Computed values

compound	space group	case	functional	result
ordered Zn₃Mo₀.₅W₀.₅N₄	Pm, No. 6	-	PBEsol	formation energy -0.30 eV per atom
K₂PdCl₆(111) surface	Fm-3m, No. 225	film thickness 5.7 Å	HSE06@PBE	electron affinity 5.17 eV